NiGe(BO3)2 [R-3], double counting: following, bands: pbesol, kelvin: 600
functional: PBEsol+DMFT at 600 K
magnetic ions' share of the states at the poorer edge of the gap by DMFT, taken as 0 if there is no gap or a wide band sets it: 6 %